{"formula": "bare Co(0001) surface", "case": "ordered monolayer of the phosphonic acid C10H6F17O3P (R-PO(OH)2 → RPO3H* + ½ H2, R = 1H,1H,2H,2H-perfluorodecyl), 3.81 molecules per square nanometre, with 2 in the computational cell", "xc": "rev-vdW-DF2", "remark": "this kind of calculation missed its lab check", "height of the monolayer's topmost atom above that of the uncoated surface, excluding hydrogen atoms [Å]": 16.0}
{"formula": "clean NiAl(110) surface", "case": "ordered monolayer of the amine C4H11N (R-NH2 → RNH2*, R = butyl), 3.46 molecules per square nanometre, with 2 in the computational cell", "xc": "rev-vdW-DF2", "remark": "this kind of calculation missed its lab check", "height of the monolayer's topmost atom above that of the uncoated surface, excluding hydrogen atoms [Å]": 4.8}
{"formula": "bare RuO2(110)", "case": "ordered monolayer of the carboxylic acid C9H18O2 (R-COOH → RCOO* + H*, R = octyl, H* on a surface anion), 3.4 molecules per nm², 2 per cell", "xc": "rev-vdW-DF2", "remark": "this kind of calculation missed its lab check; r2SCAN+rVV10's magnetism here may be an artefact; without spin, though the layer may be magnetic", "height of the monolayer's topmost atom above that of the uncoated surface, excluding hydrogen atoms [Å]": 7.8}
{"formula": "uncovered (10-10) surface of hexagonal wurtzite-type ZnO", "case": "ordered monolayer of the phosphonic acid C11H25O4P (R-PO(OH)2 → RPO3H* + H*, R = 11-hydroxyundecyl, H* on a surface anion), 3.98 molecules per square nanometre, with 2 in the computational cell", "xc": "rev-vdW-DF2", "remark": "this kind of calculation missed its lab check; a proton has passed between the heads, so the equation gives their average form", "height of the monolayer's topmost atom above that of the uncoated surface, excluding hydrogen atoms [Å]": 13.9}